SnGe3Te4 [R-3m] (+2.4% biaxial strain in the (10-10) plane) was studied in DFT-PBEsol, where its lattice constant a equals 4.208 Å, its lattice constant c equals 42.70 Å, its density equals 6.317 g/cm³, its mean distance to the nearest neighbour equals 2.995 Å, its shortest distance from Ge to its first shell of neighbours equals 2.972 Å and its longest distance from Ge to its first shell of neighbours equals 3.005 Å.

BaPbZr2O6 [P4/mmm] (at 6 gigapascals) was studied in DFT-PBEsol, where its lattice constant a equals 4.122 Å, its lattice constant c equals 8.238 Å, its density equals 7.392 g/cm³, its mean distance to the nearest neighbour equals 2.226 Å, its shortest distance from O to its first shell of neighbours equals 2.039 Å and its longest distance from O to its first shell of neighbours equals 2.080 Å.

Within PBE+D3(BJ), LuNbP2I2 [Pm] is found to have a lattice constant a of 6.194 Å, a lattice constant b of 3.809 Å, a lattice constant c of 6.699 Å, a density of 6.131 g/cm³, a mean distance to the nearest neighbour of 2.620 Å and a β of the conventional cell of 90.25 °.

Within PBE+U, Eu2ErTaO6 [Fm-3m] is found to have a lattice constant a of 8.369 Å.